Computed values

Sn₂CTe₂ (I4/mmm, No. 139); r2SCAN+rVV10; D(E) averaged from about 0.2 eV below to about 0.2 eV above E_F 0.351 states/eV per atom